Calculated properties

Crystal	System	Method	Remark	Adiabatic ionization potential [eV]
gaseous NH	name: imidogen	r2SCAN-D4//ωB97X-D3(BJ)	a ground state's spin is unsure	13.63
gaseous LaCl2(OH2)	name: aquadichlorolanthanum	ωB97M-V//ωB97X-D3(BJ)	not checked against measurements	5.22